{"compound": "Nb5Cu", "space_group": "P4/mmm", "method": "r2SCAN+SOC", "calculated band-gap energy [eV]": 0.0}
{"compound": "In2Ga2As3Sb", "space_group": "Amm2", "method": "PBEsol", "lowest zone-center optical phonon frequency (negative if imaginary) [1/cm]": 32.30}
{"compound": "RbTlPdF3Br", "space_group": "Pm", "system": "-1% (001) biaxial strain", "method": "DD-r2SCANH", "calculated band-gap energy [eV]": 4.4}
{"compound": "Pd2In3", "space_group": "P-3m1", "system": "uniaxial strain ε = -1% along [11-20]", "method": "HSE06", "lowest zone-center optical phonon frequency (negative if imaginary) [1/cm]": 88.68}
{"compound": "AgZn2GaO4", "space_group": "I-42m", "method": "HISS", "volume per atom [A^3/atom]": 12}
{"compound": "IrCu8", "space_group": "I4/mmm", "system": "uniaxial strain ε = +0.75% along [110]", "method": "r2SCAN", "volume per atom [A^3/atom]": 12}
{"compound": "InAlN2", "space_group": "P3m1", "method": "DD-r2SCANH", "calculated minimum direct band gap [eV]": 2.411, "experiment": "Al0.5In0.5N (alloy, wurtzite, P63mc): optical gap 2.56 eV (film, sputtered on sapphire, degenerate n-type 10^20-10^21 cm-3, Burstein-Moss shifted)"}
{"compound": "Ti2Ru", "space_group": "P-3m1", "method": "SCAN", "volume per atom [A^3/atom]": 15}
{"compound": "TaNb2Au6", "space_group": "R-3m", "system": "at 2 GPa", "method": "r2SCAN", "density of states within about 0.2 eV of the Fermi energy [states/eV per atom]": 0.271}
{"compound": "ordered KSe0.5S0.5", "space_group": "P63mc", "method": "r2SCAN+D3(BJ)-ATM", "volume per atom [A^3/atom]": 31}
{"compound": "CaAg2", "space_group": "Imma", "method": "HISS", "remark": "without LO-TO splitting", "highest optical phonon frequency at Γ [1/cm]": 181}
{"compound": "Ti2P", "space_group": "P-62m", "method": "revTPSS", "density of states within about 0.2 eV of the Fermi energy [states/eV per atom]": 1.028}
{"compound": "Ba2SrNa", "space_group": "F-43m", "method": "PBEsol", "lowest zone-center optical phonon frequency (negative if imaginary) [1/cm]": 63.69}
{"compound": "Li2MgBr2Cl2", "space_group": "Cmmm", "method": "r2SCAN+D3(BJ)-ATM", "remark": "doubtful", "reciprocal of the direction-averaged inverse hole effective mass [m_0]": 0.893}
{"compound": "palladium dioxide", "space_group": "P63mc", "method": "HSE06+D3(BJ)", "calculated band-gap energy [eV]": 2.5}
{"compound": "Ga4SiO4", "space_group": "I-4", "method": "r2SCAN", "electron effective mass [m_0]": 0.21}
{"compound": "Ba2Ag2SeTeF2", "space_group": "P4mm", "system": "+3% biaxial strain in the (100) plane, other dimensions held", "method": "r2SCAN", "strain energy [meV atom⁻¹]": 14.00, "half-trace of the in-plane stress tensor (compression negative) [GPa]": 2.930}
{"compound": "NbMoGe2", "space_group": "P3m1", "method": "r2SCAN", "room-temperature resistivity [μΩ-cm]": 50}
{"compound": "In2AlBP4", "space_group": "I-42m", "method": "r2SCAN+D3(BJ)", "highest zone-center phonon frequency of the computed cell [1/cm]": 604.5}
{"compound": "Pt2Cd2SSe3", "space_group": "R3m", "method": "TASK", "density of states within about 0.2 eV of the Fermi energy [states/eV per atom]": 0.305}
{"compound": "alpha-B", "space_group": "R-3m", "system": "+2.25% uniaxial strain along [11-20]", "method": "PBEsol", "lowest zone-center optical phonon frequency (negative if imaginary) [1/cm]": 487.6, "average high-frequency dielectric constant": 9.507, "long-wavelength refractive index n_∞ averaged over polarisation directions": 3.083, "experiment": "unstrained B (beta-rhombohedral, R-3m): electronic permittivity 8.4 (polycrystal, short-wavelength side of the 21 um absorption band); unstrained B (β-B, R-3m): refractive index 3.2 (at 1000 nm)"}
{"compound": "BaNiSe3", "space_group": "P63/mmc", "method": "PBEsol", "density of states within about 0.2 eV of the Fermi energy [states/eV per atom]": 0.756}
{"compound": "Zr3SSe3Te2", "space_group": "P3m1", "method": "r2SCAN", "remark": "doubtful: it includes the strain energy of another functional's geometry", "ΔE_f [eV atom⁻¹]": -1.4}
{"compound": "Cd4Zn2Se3STe2", "space_group": "C2", "method": "r2SCAN", "calculated minimum direct band gap [eV]": 0.961}